Calculated properties

We ran r2SCAN+rVV10 on single Mg atom on freestanding 1T-SnS2 monolayer with one S vacancy in the top S layer (adsorption minimum, atom coming from beneath the sheet) (remark: this method missed its lab check) and found that its height above the sheet's mid-plane is -2.68 Å. When one K atom on free-standing monolayer h-BN with a single N vacancy (where it lands from above) is calculated with r2SCAN+rVV10 (remark: this method missed its lab check), the height above the sheet's mid-plane is 2.64 Å. We ran r2SCAN+rVV10 on one Rh atom on a substrate-free 1H-MoS2 single layer with an isolated S vacancy in the upper atomic plane of S (adsorption minimum, atom coming from beneath the sheet) (remark: this method missed its lab check) and found that its height above the sheet's mid-plane is -2.72 Å. When single Bi atom on free-standing monolayer 1H-MoSe2 with a V_MoSe3 vacancy complex (one Mo and three neighbouring Se, cut from the upper face) (adatom arriving from the upper side, at its relaxed position) is calculated with r2SCAN+rVV10 (remark: this method missed its lab check), the height above the sheet's mid-plane is 1.82 Å. We ran r2SCAN+rVV10 on one Ga atom on suspended single-layer 1H-MoS2 with one O substituting for S on the upper side (saddle-point geometry for through-sheet diffusion) and found that its height above the sheet's mid-plane is -1.54 Å, its Bader charge of Ga is 0.87 e, its Hirshfeld moment of Ga is 0.01 μB, its net spin moment is 1 μB, its shortest Ga-S distance is 2.10 Å and its shortest Ga-Mo distance is 2.35 Å. When isolated Ru atom on substrate-free 1H-MoS2 single layer with a same-side S vacancy pair on nearest-neighbour sites of the upper face (adsorption minimum, atom coming from beneath the sheet) is calculated with r2SCAN+rVV10 (remark: this method missed its lab check), the height above the sheet's mid-plane is -2.83 Å. When single Y atom on freestanding 1T-PtS2 monolayer with one S vacancy in the top S layer (saddle-point geometry for through-sheet diffusion) is calculated with r2SCAN+rVV10, the height above the sheet's mid-plane is 0.71 Å, the Bader charge of Y is 1.96 e, the Hirshfeld moment of Y is 0.04 μB, the net spin moment is 1 μB, the shortest Y-S distance is 2.65 Å and the shortest Y-Pt distance is 2.75 Å. We ran r2SCAN+rVV10 on isolated V atom on substrate-free 1H-MoS2 single layer with a same-side S vacancy pair on nearest-neighbour sites of the upper face (adatom arriving from the upper side, at its relaxed position) (remark: this method missed its lab check) and found that its height above the sheet's mid-plane is 1.88 Å. We ran r2SCAN+rVV10 on one Li atom on free-standing monolayer 1H-MoSe2 with a vacancy of one Mo and three of its Se neighbours (cut from the upper face) (at the transition state for passing through) and found that its height above the sheet's mid-plane is -0.76 Å, its Bader charge of Li is 0.86 e, its Hirshfeld moment of Li is 0.02 μB, its net spin moment is 1 μB, its shortest Li-Se distance is 2.36 Å and its deformation energy of the sheet is 0.63 eV. We ran r2SCAN+rVV10 on one Nb atom on suspended single-layer 1H-MoS2 with one O substituting for S on the upper side (saddle-point geometry for through-sheet diffusion) and found that its height above the sheet's mid-plane is -0.93 Å, its Bader charge of Nb is 1.56 e, its Hirshfeld moment of Nb is 0.18 μB, its net spin moment is 1 μB, its shortest Nb-O distance is 2.01 Å and its shortest Nb-S distance is 2.32 Å. We ran r2SCAN+rVV10 on one Co atom on free-standing monolayer h-BN with a 21.8° tilt boundary of pentagons and heptagons, with N-N bonds (at the transition state for passing through) (remark: the highest hop lies on one face, not in the crossing) and found that its height above the sheet's mid-plane is 1.83 Å, its Bader charge of Co is 0.42 e, its Hirshfeld moment of Co is 3.21 μB, its net spin moment is 3 μB, its shortest Co-N distance is 1.89 Å and its deformation energy of the sheet is 2.10 eV. When isolated Re atom on substrate-free 1H-MoS2 single layer with a same-side S vacancy pair on nearest-neighbour sites of the upper face (adatom arriving from the upper side, at its relaxed position) is calculated with r2SCAN+rVV10 (remark: this method missed its lab check), the height above the sheet's mid-plane is 1.75 Å.